Compound; System; Theory; Remark; Calculated energy band gap (counting any defect levels) [eV]
(B, La)-codoped w-AlN with B on 4.17% and La on 4.17% of cation sites; stress-free, one quasi-random Al44B2La2N48 cell; HSE06 hybrid DFT; this method missed its lab check; 4.75